According to r²SCAN+U, BaU2O6 (P4/mmm) has a K0 of 151 GPa.
According to r2SCAN meta-GGA, MnFe11B24 (Pm) has a K0 of 325 GPa.
According to r2SCAN meta-GGA, LiAl(SeO4)2 (C2) has a K0 of 15 GPa.
At the r2SCAN meta-GGA level, Y4GeN3 (P6_3/mmc) shows a K0 of 133 GPa.